Compound & Symmetry & Method & Remark & Result \\
\hline
MnVS4 & Cmmm, orthorhombic & MACE-MPA-0 (machine-learned potential) & without LO-TO splitting & highest-frequency Γ mode without LO–TO splitting 350 cm⁻¹ \\
WRu3 & Pm-3m & PET-OMat-S (machine-learned potential) & - & polycrystalline longitudinal sound velocity 5.950 km/s; polycrystalline transverse sound velocity 3.321 km/s; ΘD (elastic) 452.8 K \\
IrPtSi2 & Pmn21, orthorhombic & DFT (PBE) & - & electronic density of states near the Fermi level (within about 0.2 eV) 0.134 states/eV per atom \\
quadruple perovskite CaCu3Mn4O12 & - & DFT (PBE) & - & magnetic moment per atom 0.45 μ_B/atom \\